Within HSE06, TaO(PO₄) [No. 85] is found to have a calculated E_g^dir of 5.98 eV and a calculated band gap including spin-orbit coupling of 5.47 eV.

Within r2SCAN, the (2-31) surface of SrLa8Zr7N16 [P-1] is found to have a surface energy σ of 0.87 J m⁻².